RPBE on rescaled PBEsol geometries predicts that the Ag impurity on the (111) surface of Co [Fm-3m] (unreconstructed vicinal (332), close-packed B-type steps (triangular microfacet), terrace width 11.3 Å, one Ag per 7.3 Å of step length, Ag adatom at an hcp terrace site) has an atomic magnetic moment of silver of 0.0 μ_B.